DFT results

Within HSE06, SnGeSi14 [R3m, no. 160] is found to have a theoretical maximum bandgap in the neighbourhood of the Fermi energy of 0.322 eV and a theoretical energy gap between occupied and unoccupied states of 0.322 eV. Within HSE06, Pd_Ir in ScIr2In intermetallic [P4/mmm, no. 123] (1 in 16) is found to have a DOS within ~0.4 eV of EF of 0.202 states/eV per atom. Within r2SCAN, a neutral Al vacancy (site 2 of 2) in PdAl3 [Pnma] (32-atom cell, Pd-rich) (remark: doubtful) is found to have a formation energy E_f of 0.72 eV. Mn_Sc (site 2 of 2) in Y2Sc2GaN5 (yttrium scandium gallium nitride) [R3m, no. 160] (1 in 6) was studied in PBEsol, where its theoretical energy gap between occupied and unoccupied states equals 0.000 eV. CdAlSbSe [R3m] was studied in PBEsol, where its lowest q = 0 optical phonon frequency ν_opt (minus sign if imaginary) equals 41.32 cm⁻¹. Experiment gives bulk MgTiO3 (R-3) a band gap of 3.7 eV (298 K). the magnesium metatitanate (100) surface [P-1, no. 2] (5.0 Å film) was studied in HSE06, where its theoretical smallest direct gap equals 5.206 eV. Within r2SCAN+rVV10, a neutral Ni-on-Au antisite in Ni2AuSn2 [P3m1] (30-atom cell) is found to have a DOS within ~0.4 eV of EF of 0.399 states/eV per atom. Neutral Vac_Cl (12-fold site) in cotunnite-type europium dichloride (24-atom cell) was studied in TASK, where its M_tot per cell equals 57 μ_B and its highest spin magnetic moment among all atomic sites equals 6.683 μ_B. Neutral Vac_Ba (next to 1 I and 10 P) in Ba2P7I [P21/m, no. 11] (40-atom cell) was studied in r2SCAN+D4 (remark: doubtful), where its M_tot per cell equals 0.001 μ_B. Sn_Ge (next to 2 Ge and 2 Si) in SiGe [P-4m2, no. 115] (1 in 32) was studied in PET-MAD-S 1.6 (machine-learned potential), where its substitution energy E_sub equals 0.48 eV. Within HSE03, Pt_Rh (next to 6 Lu and 3 Sn) in LuRhSn intermetallic [P31m, no. 157] (1 in 9) is found to have a DOS within ~0.4 eV of EF of 0.418 states/eV per atom. Within PBEsol, neutral Vac_Rb in Rb2TeO2F4 [I4/m, no. 87] (36-atom cell, from the pure elements) is found to have a formation energy E_f of 5.60 eV.